Computed values

Formula & System & Theory & Remark & Change in the average O 1s − Ga 2p binding energy difference relative to crystalline β-Ga₂O₃ [eV] & Change in the mean O 1s − Zn 2p binding energy difference relative to crystalline ZnO [eV] \\
\hline
amorphous Ga-Zn-O with Ga:Zn = 1:1 & defect-free, melt-quenched sample 2 & r2SCAN ΔSCF & such values missed their lab check; a learned potential made the glass & -0.14 & -0.25 \\